Computed values

formula & symmetry & system & functional & remark & result & experimental value \\
\hline
Ca2TaMoO6(010) & P21/c & - & r2SCAN+U & - & surface energy 1.58 J/m² & - \\
TiTa6W5(101) & Immm & - & r²SCAN & - & surface energy 3.14 J/m² & - \\
Mn3Ga2Al2 & P4/mmm & (001) surface & RPBE & - & adsorption energy of H by RPBE -0.13 eV; adsorption energy of OH by RPBE -0.25 eV; adsorption energy of H less that of OH by RPBE 0.13 eV & - \\
Sc2Pt9Sb & P4/mmm & - & r2SCAN+rVV10 & - & calculated band gap 0.00 eV & - \\
GaAl2N3 & Cmc21 & - & an optimally tuned hybrid (PBE-based, with a spin-orbit correction) & - & calculated excess of the least direct gap over the band gap, by the optimally tuned hybrid 0.00 eV & - \\
CaCeAg4 & Imm2 & - & r²SCAN & the magnetic order is undecided & largest atomic moment 1.10 μB; magnetisation 0.10 T; size of the spin polarisation at Fermi level 22 % & - \\
CdZnGe2As4 & I-4 & - & DD-RSH-CAM with spin-orbit coupling & - & calculated excess of the least direct gap over the band gap by DD-RSH-CAM 0.00 eV & - \\
MgSnAsP(001) & I212121 & - & the study of adsorption in HSE06+D4 (starting from r2SCAN's structures) & - & adsorption energy of CO by HSE06+D4 -0.50 eV & - \\
chalcophanite (ZnMn3O7·3H2O) & - & - & r2SCAN+U+rVV10 & - & density 3.94 g/cm³; energy above competing phases -2 meV/atom & density = 4 g/cm³ (chalcophanite) \\
FeNb3S6 & P6322 & - & r²SCAN & - & shear modulus 58 GPa; Young's modulus 142 GPa & - \\
Ho3Cu7Si4 & C2/m & - & r²SCAN & - & bulk modulus 122 GPa & - \\
BiAlTeCl4 & I-4 & - & HSE & - & calculated band gap 2.85 eV & - \\